Computed values

Y$_2$C [P6$_3$/mmc]
functional: DFT (PBEsol)
density of states N(E) averaged over approximately E$_F$ ± 0.2 eV: 1.020 states/eV per atom
energy per atom referenced to the R-3m structure: 36.88 meV atom⁻¹

rock-salt TaC [Fm-3m], +3% [111] uniaxial strain
functional: r2SCAN meta-GGA
density of states N(E) averaged over approximately E$_F$ ± 0.2 eV: 0.305 states/eV per atom
mean carrier speed at the Fermi energy: 9.773 10⁵ m/s
uniaxial stress σ (positive in tension): 13.59 GPa

BaPdCdGa [R3m], -1% [0001] uniaxial strain
functional: r2SCAN+SOC
density of states N(E) averaged over approximately E$_F$ ± 0.2 eV: 0.576 states/eV per atom
mean carrier speed at the Fermi energy: 5.018 10⁵ m/s
strain energy: 0.380 meV atom⁻¹
uniaxial stress σ (positive in tension): -0.417 GPa

Sc$_2$RuPt [P4/mmm], +3% (100) biaxial strain
functional: DFT (PBEsol)
remark: doubtful
density of states N(E) averaged over approximately E$_F$ ± 0.2 eV: 0.250 states/eV per atom
mean carrier speed at the Fermi energy: 4.970 10⁵ m/s

BaCaZn [I4mm]
functional: r2SCAN+SOC
density of states N(E) averaged over approximately E$_F$ ± 0.2 eV: 0.928 states/eV per atom
mean carrier speed at the Fermi energy: 3.749 10⁵ m/s

TaRhAu2 [P4/mmm], on the lattice of TaRhNi2
functional: HSE06 hybrid DFT
density of states N(E) averaged over approximately E$_F$ ± 0.2 eV: 0.744 states/eV per atom
mean carrier speed at the Fermi energy: 3.573 10⁵ m/s

MgZrAg [P4/nmm]
functional: r2SCAN+SOC
density of states N(E) averaged over approximately E$_F$ ± 0.2 eV: 0.338 states/eV per atom

In$_3$Al$_2$NAs$_4$ [R3m]
functional: HSE06 hybrid DFT
density of states N(E) averaged over approximately E$_F$ ± 0.2 eV: 0.047 states/eV per atom

Ni$_3$Sn [I4/mmm]
functional: r2SCAN+rVV10
density of states N(E) averaged over approximately E$_F$ ± 0.2 eV: 0.604 states/eV per atom
mean carrier speed at the Fermi energy: 4.172 10⁵ m/s
direction-averaged ω$_p$: 5.192 eV
basal-plane Drude plasma energy ħω_p: 4.413 eV
ħω_p,c: 6.476 eV
product of resistivity and electron mean free path, averaged over directions: 9.307 10⁻¹⁶ Ω m²

NiCu$_2$Pt [P4/mmm]
functional: HSE06 hybrid DFT
density of states N(E) averaged over approximately E$_F$ ± 0.2 eV: 0.468 states/eV per atom
mean carrier speed at the Fermi energy: 6.055 10⁵ m/s

MoRu$_4$Al$_3$ [P4/mmm]
functional: HISS
density of states N(E) averaged over approximately E$_F$ ± 0.2 eV: 0.216 states/eV per atom

Ti$_2$MoIr [Fm-3m]
functional: DFT-LDA
density of states N(E) averaged over approximately E$_F$ ± 0.2 eV: 0.790 states/eV per atom
mean carrier speed at the Fermi energy: 4.115 10⁵ m/s

MoMnFeAl [P4mm]
functional: MS1
density of states N(E) averaged over approximately E$_F$ ± 0.2 eV: 0.378 states/eV per atom
mean carrier speed at the Fermi energy: 2.834 10⁵ m/s

HfNbSe$_4$ [P2/m]
functional: rVV10
density of states N(E) averaged over approximately E$_F$ ± 0.2 eV: 0.474 states/eV per atom
Hill-averaged shear modulus G$_H$: 25.90 GPa
Young's modulus (Voigt–Reuss–Hill average): 63.78 GPa
Poisson's ratio (Voigt–Reuss–Hill average): 0.231

Y$_2$SiS [R-3m]
functional: WC
density of states N(E) averaged over approximately E$_F$ ± 0.2 eV: 0.297 states/eV per atom
mean carrier speed at the Fermi energy: 4.264 10⁵ m/s

WIr$_2$Ga [P4/mmm]
functional: DFT (PBEsol)
density of states N(E) averaged over approximately E$_F$ ± 0.2 eV: 0.360 states/eV per atom
mean carrier speed at the Fermi energy: 6.884 10⁵ m/s
Hill-averaged shear modulus G$_H$: 133.3 GPa
Young's modulus (Voigt–Reuss–Hill average): 346.7 GPa
C$_{11}$: 570.6 GPa
C$_{12}$: 132.0 GPa